DFT results

r2SCAN+rVV10 predicts that C9H9FN2O [P-1] has a compression modulus of 16 GPa.
r2SCAN predicts that Sr4Au3Al [Pmm2] has a compression modulus of 37 GPa.
r2SCAN predicts that MnCu3 [P63/mmc] has a compression modulus of 136 GPa.
r2SCAN predicts that Ca4Ni2RuC5 [C2/m] has a compression modulus of 88 GPa.
r2SCAN+U predicts that Sr3NiIrO6 [R-3c] has a compression modulus of 120 GPa.
r2SCAN predicts that Ba2GeO4 [P21/m] has a compression modulus of 51 GPa.
r2SCAN+rVV10 gives SrIn2P2 [R-3m] a compression modulus of 59 GPa.
r2SCAN gives Co2CuGe2 [Pmma] a compression modulus of 175 GPa.